Calculated properties

AlIn3PAs3 (space group Pm), at 3 GPa by PBE → length of lattice vector a 5.893 Å, b lattice parameter 4.180 Å, c-axis lattice parameter 8.354 Å, volumetric mass density 5.061 g/cc, mean nearest-neighbour distance 2.496 Å, shortest P nearest-neighbour distance 2.362 Å
Sn2Ge3 (space group R-3m), +0.8% biaxial strain in the (0001) plane by GFN1-xTB (tight binding) → strain energy per atom 1.081 meV atom⁻¹, half-trace of the in-plane stress tensor (compression negative) 0.848 GPa
rhombohedral Co<sub>4</sub>GeSi<sub>3</sub> (space group No. 146), -3.6% biaxial strain in the (10-10) plane by GFN1-xTB (tight binding) → strain energy per atom 29.33 meV atom⁻¹, half-trace of the in-plane stress tensor (compression negative) -11.90 GPa
Sc2Ni2Sn (space group P4/mbm) by PBE → formation enthalpy -0.6 eV atom⁻¹